DFT results

Li1 Mg1 in No. 187, 1/1 superlattice
functional: PBEsol
D(E) averaged from about 0.4 eV below to about 0.4 eV above E_F: 0.454 states/eV per atom

Hf1 Li2 V1 in No. 47
functional: RPBE
D(E) averaged from about 0.4 eV below to about 0.4 eV above E_F: 0.808 states/eV per atom

Ni1 Pd1 Se4 in No. 10
functional: PBEsol
D(E) averaged from about 0.4 eV below to about 0.4 eV above E_F: 0.437 states/eV per atom

A15 Mo3Ge
functional: SCAN
D(E) averaged from about 0.4 eV below to about 0.4 eV above E_F: 0.454 states/eV per atom

Hf1 O4 V1 in No. 119
functional: PBEsol
remark: doubtful
D(E) averaged from about 0.4 eV below to about 0.4 eV above E_F: 0.440 states/eV per atom
spin polarization around the Fermi energy: 91.76 %

MnFeCo6 in Pmm2, 1 + 1 superlattice
functional: optB86b-vdW
remark: doubtful
D(E) averaged from about 0.4 eV below to about 0.4 eV above E_F: 1.357 states/eV per atom
spin polarization around the Fermi energy: -20.31 %
largest atomic spin magnetic moment: 2.343 Bohr magnetons

HfZrCN in P3m1
functional: PBE
D(E) averaged from about 0.4 eV below to about 0.4 eV above E_F: 0.321 states/eV per atom

Ge2 Mo1 Si2 W1 in No. 12, 2/2 superlattice
functional: PBEsol
D(E) averaged from about 0.4 eV below to about 0.4 eV above E_F: 0.176 states/eV per atom